DFT results

With PET-OMat-S (machine-learned potential), we obtain for Mo₃In in Pm3̄n a shear modulus (Hill average) of 80.19 GPa, a Young's modulus (Hill average) of 212.4 GPa, an elastic constant C11 of 350.7 GPa, an elastic constant C12 of 126.8 GPa, an elastic constant C44 of 63.97 GPa and a Poisson's ratio (Hill average) of 0.324.